Formula, Symmetry, Method, Formation energy [eV/atom]
InHgLa6C2, P4/mmm, AM05, -0.3